Calculated properties

With harmonic transition-state theory on rev-vdW-DF2, we obtain for the reaction CHCHO* → C2H2* + O* on Mo(111) (remark: this method missed its lab check on barriers) a log10 k_fwd (s⁻¹) at 200 °C of 6.5, a log10 k_fwd (s⁻¹) at 300 °C of 7.6, a log10 k_fwd (s⁻¹) at 400 °C of 8.4 and a log10(k_rev/s⁻¹) at 300 °C, per site at unit coverages of -3.8.
Calculations on the reaction RhCp(CO)2* + H* → Rh(CO)2* + CpH* on Rh(111) with harmonic transition-state theory on rev-vdW-DF2 (remark: this method missed its lab check on barriers; the path may rise further; only an estimate, as no saddle converged) yield a lg(kf/s⁻¹) at 200 °C, site-normalised, unit coverages of 8.2, a lg(kf/s⁻¹) at 300 °C, site-normalised, unit coverages of 8.9, a lg(kf/s⁻¹) at 400 °C, site-normalised, unit coverages of 9.4 and a log10(k_rev/s⁻¹) at 300 °C, per site at unit coverages of 8.8.
Calculations on the elementary step Ru(CH2CHCH)* + * → Ru* + CH2CHCH* on Ru(0001) with harmonic transition-state theory on r2SCAN+rVV10//rev-vdW-DF2 (remark: the same calculation in rev-vdW-DF2 missed its lab check on barriers) yield a log10 k_fwd (s⁻¹) at 200 °C of 9.6, a log10 k_fwd (s⁻¹) at 300 °C of 10.2, a log10 k_fwd (s⁻¹) at 400 °C of 10.6 and a log10(k_rev/s⁻¹) at 300 °C, per site at unit coverages of 8.5.
With harmonic transition-state theory on RPBE//rev-vdW-DF2, we obtain for the decomposition of adsorbed cyclo[CH(SiH3)CHCHCHCH] to surface-bound cyclopentadienyl and SiH3 on the silicon-terminated (021) face of C49-TiSi2 (lattice constants a < c < b) (remark: the barrier may be too low, as DFT didn't follow the whole path) a log10 k_fwd (s⁻¹) at 200 °C of 3.3, a log10 k_fwd (s⁻¹) at 300 °C of 5.2, a log10 k_fwd (s⁻¹) at 400 °C of 6.5, a log10(k_rev/s⁻¹) at 300 °C, per site at unit coverages of 1.1 and a log10 of the probability of reaction per surface impingement from the gas at 300 °C of -14.4.